First-principles data

PBEsol ΔSCF on r2SCAN geometries gives Hf on Ga's site next to interstitial H in beta-Ga2O3 in C2/m (charge 0, on the Ga site with 6 O at 1.94 to 2.07 Å, atom: Hf with 1 H at 2.04 Å and 6 O at 2.04 to 2.26 Å, part of the defect) (remark: such values missed their lab check, which had only other elements; the frozen core may make Hf's shifts 10 to 20% too large) a core-level Hf 4f binding-energy shift (relative to Hf on Ga's site at charge +1) of -0.68 eV.
HSE06 ΔSCF on r2SCAN geometries gives a calcium dopant on a hafnium site paired with an oxygen-site vacancy in baddeleyite-type HfO2 (charge -2, on the O site with 3 Hf at 2.04 to 2.14 Å, atom: Hf with 6 O at 2.06 to 2.40 Å, 1.9 Å from the defect) (remark: such values missed their lab check, which had only other elements; the frozen core may make Hf's shifts 10 to 20% too large) a core-level Hf 4f binding-energy shift (relative to the perfect crystal) of -1.12 eV.